First-principles data

rev-vdW-DF2 predicts that Si3H8 adsorbed on Ni/Si-terminated NiSi(111) precovered with 6.9 Cl per nm² (1.16 nm² cell) (remark: an adsorbed state may be short-lived) has a shortest bond from adsorbate Si to surface Ni of 2.69 Å, a shortest bond from adsorbate H to surface Ni of 1.62 Å, a longest Si-H bond length within the adsorbate of 1.58 Å and a longest Si-Si bond length within the adsorbate of 2.36 Å.